Crystal  Symmetry  Case  Method  Remark  Result
germanium-I  -  Ga on a lattice site paired with Al on a lattice site, total magnetic moment 1 μB for q = -1 and 0 μB for q = -2  HISS + one-dimensional multiphonon theory with HSE06 coupling  the pair isn't bound at some charges; other routes probably dominate; such values missed their lab check badly, and real capture can be far faster  direct multiphonon electron capture cross-section at 300 K, charge state -1 2.9e-19 cm²
alpha-Al2O3  R-3c  Ge on Al's site, net spin 1 μB at charge -2 and 0 μB at charge -3  DD-r2SCAN + one-dimensional multiphonon theory with HSE06 coupling  one charge is never the lowest (negative U); one vibration describes it poorly; depends on where the coupling is taken; such values missed their lab check badly, and real capture can be far faster  direct multiphonon electron capture cross-section at 300 K, charge state -2 4.1e-19 cm²
rutile germanium oxide  -  Ta dopant on a Ge site, total magnetic moment 0 μB for q = +1 and 1 μB for q = 0  HSE06 + one-dimensional multiphonon theory  other routes probably dominate; such values missed their lab check badly, and real capture can be far faster  direct multiphonon electron capture cross-section at 300 K, charge state +1 4e-16 cm²; direct multiphonon electron capture cross-section at 150 K, charge state +1 3.8e-16 cm²; direct multiphonon electron capture cross-section at 450 K, charge state +1 5.6e-16 cm²; electron capture coefficient Cn at 300 K by direct multiphonon capture, initial charge state +1 8.9e-09 cm³/s; Eσ for electron capture near 300 K, initial charge state q = +1 0.02 eV
periclase (magnesia)  -  Pt dopant on a Mg site, total magnetic moment 1 μB for q = +1 and 2 μB for q = 0  HSE06 + one-dimensional multiphonon theory  a lower electronic state was found; the carrier changes its orbital on the way; from an extrapolated curve; other routes probably dominate; such values missed their lab check badly, and real capture can be far faster  direct NMP hole capture cross section, 300 K, charge state 0 1.2e-23 cm²; direct NMP hole capture cross section, 150 K, charge state 0 8e-24 cm²; direct NMP hole capture cross section, 450 K, charge state 0 3.1e-23 cm²; hole capture coefficient Cp at 300 K by direct multiphonon capture, initial charge state 0 9.5e-17 cm³/s; apparent activation energy Eσ for hole capture at charge 0, from the cross-section near 300 K 0.04 eV
zinc-blende GaAs  F-43m  Zn on Ga's site next to a vacancy of As, net spin 0 μB at charge +2 and 1 μB at charge +1  HISS + one-dimensional multiphonon theory with HSE06 coupling  one charge is never the lowest (negative U); from an extrapolated curve; such values missed their lab check badly, and real capture can be far faster  direct NMP hole capture cross section, 300 K, charge state +1 6.9e-16 cm²
monoclinic zirconium oxide  -  As dopant on an O site, O site type: 3 × Zr at mean 2.09 Å, spin polarization 0 μB at q = +3 and 1 μB at q = +2, metastable minimum used for q = +3  HSE06 + one-dimensional multiphonon theory  it has rearranged away from the named sites; one charge is never the lowest (negative U); other routes probably dominate; such values missed their lab check badly, and real capture can be far faster  direct multiphonon electron capture cross-section at 300 K, charge state +3 6.2e-18 cm²; direct multiphonon electron capture cross-section at 150 K, charge state +3 7.3e-18 cm²; direct multiphonon electron capture cross-section at 450 K, charge state +3 8.9e-18 cm²; electron capture coefficient Cn at 300 K by direct multiphonon capture, initial charge state +3 4.1e-11 cm³/s; Eσ for electron capture near 300 K, initial charge state q = +3 0.01 eV
anatase TiO2  I41/amd  Mg on Ti's site, net spin 1 μB at charge +1 and 0 μB at charge 0  DD-r2SCAN + one-dimensional multiphonon theory with HSE06 coupling  the same atoms are lower as another defect; the host also self-traps holes; from an extrapolated curve; such values missed their lab check badly, and real capture can be far faster  direct NMP hole capture cross section, 300 K, charge state 0 8.7e-15 cm²
diamond cubic silicon  -  interstitial Cr paired with B on a lattice site, total magnetic moment 4 μB for q = +1 and 5 μB for q = 0  HSE06 + one-dimensional multiphonon theory  from an extrapolated curve; such values missed their lab check badly, and real capture can be far faster  direct NMP hole capture cross section, 300 K, charge state 0 5.1e-15 cm²; direct NMP hole capture cross section, 150 K, charge state 0 5.4e-15 cm²; direct NMP hole capture cross section, 450 K, charge state 0 4.7e-15 cm²; hole capture coefficient Cp at 300 K by direct multiphonon capture, initial charge state 0 7.9e-08 cm³/s; apparent activation energy Eσ for hole capture at charge 0, from the cross-section near 300 K 0.00 eV
α-quartz silicon dioxide  -  interstitial H paired with a Zr dopant on a Si site, net magnetization 1 μB (q = 0), 0 μB (q = -1), metastable geometry for q = -1  HSE06 + one-dimensional multiphonon theory  one charge is never the lowest (negative U); one vibration describes it poorly; such values missed their lab check badly, and real capture can be far faster  direct multiphonon electron capture cross-section at 300 K, charge state 0 1.2e-15 cm²; direct multiphonon electron capture cross-section at 150 K, charge state 0 2.2e-17 cm²; direct multiphonon electron capture cross-section at 450 K, charge state 0 4.4e-15 cm²; electron capture coefficient Cn at 300 K by direct multiphonon capture, initial charge state 0 2e-08 cm³/s; Eσ for electron capture near 300 K, initial charge state q = 0 0.10 eV
4H-silicon carbide  P63mc  interstitial Ru, net magnetization 1 μB (q = +1), 0 μB (q = 0), metastable geometry for q = +1  r2SCAN + one-dimensional multiphonon theory with HSE06 coupling  one charge is never the lowest (negative U); from an extrapolated curve; other routes probably dominate; depends on where the coupling is taken; such values missed their lab check badly, and real capture can be far faster  direct NMP hole capture cross section, 300 K, charge state 0 2.7e-18 cm²
InGaZnO4 (IGZO)  P2/m  missing Zn atom paired with an Al dopant on a Zn site, cation-ordered structure, total magnetic moment 1 μB for q = 0 and 0 μB for q = -1  HSE06 + one-dimensional multiphonon theory  one charge is never the lowest (negative U); the carrier changes its orbital on the way; from an extrapolated curve; near or past the s-wave limit, so it only shows fast capture; such values missed their lab check badly, and real capture can be far faster  direct NMP hole capture cross section, 300 K, charge state -1 1.1e-13 cm²; direct NMP hole capture cross section, 150 K, charge state -1 2.5e-13 cm²; direct NMP hole capture cross section, 450 K, charge state -1 6.4e-14 cm²; hole capture coefficient Cp at 300 K by direct multiphonon capture, initial charge state -1 8.8e-07 cm³/s; apparent activation energy Eσ for hole capture at charge -1, from the cross-section near 300 K -0.03 eV
wurtzite aluminum nitride  -  Sb dopant on a N site, total magnetic moment 3 μB for q = +3 and 2 μB for q = +2  r2SCAN + one-dimensional multiphonon theory with HSE06 coupling  the spin is unsure; other routes probably dominate; the repulsion is overstated; such values missed their lab check badly, and real capture can be far faster  direct NMP hole capture cross section, 300 K, charge state +2 1.2e-22 cm²
wurtzite gallium(III) nitride  P63mc  missing Ga atom paired with an Al dopant on a Ga site, total magnetic moment 2 μB for q = -1 and 1 μB for q = -2  DD-r2SCAN + one-dimensional multiphonon theory with HSE06 coupling  from an extrapolated curve; other routes probably dominate; such values missed their lab check badly, and real capture can be far faster  direct NMP hole capture cross section, 300 K, charge state -2 1.8e-22 cm²
monoclinic hafnium dioxide  -  missing O atom paired with a C dopant on an O site, on O bonded to 4 Hf at 2.20 Å on average and O bonded to 3 Hf at 2.08 Å on average, magnetization 1 μB per cell at charge -1 and 0 μB per cell at charge -2, not the lowest-energy form at charge -2  DD-r2SCAN + one-dimensional multiphonon theory with HSE06 coupling  such values missed their lab check badly, and real capture can be far faster  direct multiphonon electron capture cross-section at 300 K, charge state -1 6.5e-18 cm²
ZrSiO4  I41/amd  vacancy of Si, net spin 2 μB at charge 0 and 1 μB at charge -1  HSE06 + one-dimensional multiphonon theory  the same atoms are lower as another defect; from an extrapolated curve; such values missed their lab check badly, and real capture can be far faster  direct multiphonon electron capture cross-section at 300 K, charge state 0 1.3e-24 cm²; direct multiphonon electron capture cross-section at 450 K, charge state 0 4.9e-23 cm²; electron capture coefficient Cn at 300 K by direct multiphonon capture, initial charge state 0 7.2e-18 cm³/s
wurtzite zinc(II) oxide  -  Ru dopant on a Zn site, total magnetic moment 1 μB for q = +3 and 0 μB for q = +2  r2SCAN + one-dimensional multiphonon theory with HSE06 coupling  one charge would lose its carrier to a band; from an extrapolated curve; other routes probably dominate; such values missed their lab check badly, and real capture can be far faster  direct multiphonon electron capture cross-section at 300 K, charge state +3 4.9e-18 cm²